Simulation summary

SbOF$_3$ (space group #63) by r²SCAN+rVV10 → electron effective mass m* (in-plane) 0.45 m_e, electron effective mass for density of states calculations 0.56 m_e, effective density of states in the conduction band at room temperature 1.1e+19 cm⁻³, gap to the next-higher conduction band 4.87 eV, hole effective mass m$_h$* 2.1 m_e, in-plane hole mass 1.4 m_e
CaNiPN (space group #129) by r2SCAN meta-GGA → average Bader volume of Ca 12.1 Å^3, average Bader volume of Ni 11.7 Å^3, average Bader volume of P 13.2 Å^3, average Bader volume of N 16.8 Å^3
V3OF11 (space group P21) by r²SCAN+U+rVV10 → m*$_h$,a 3.1 m_e, b-axis hole effective mass 24 m_e
V6WGe (space group Pm-3) by r2SCAN meta-GGA → D(E$_F$) with spin-orbit interaction 0.71 per eV per atom